DFT results

compound & space group & system & method & result \\
\hline
Fe$_{8}$K$_{2}$CsTe$_{8}$ & Cm, No. 8 & - & r2SCAN & heat of formation -0.4 eV atom⁻¹ \\
RuSi3B4C3 & P3m1 & (11-21) surface & r2SCAN & surface energy γ 2.5 J/m^2 \\
Co$_{3}$NiO$_{7}$ & P-1, No. 2 & - & r2SCAN & shear modulus G 128 GPa; E 323 GPa \\
Cd$_{4}$Te$_{3}$S & Pmm2, No. 25 & - & AMSET without the carriers' screening of phonons (r2SCAN's bands fitted to HSE06's, with spin-orbit coupling) & p-type carrier mobility at 600 K computed with AMSET 18 cm²/(V s); p-type PF_max (AMSET, 600 K) 6.9 μW/(cm K²); S (AMSET, p = 10¹⁹ cm⁻³, T = 600 K) 352 uV/K; peak p-type ZT at 600 K with an assumed lattice thermal conductivity 0.31; AMSET hole mobility along the second-best axis at 600 K 12 cm²/(V s); hole POP scattering rate at 600 K (undoped crystal) 159.6 per ps \\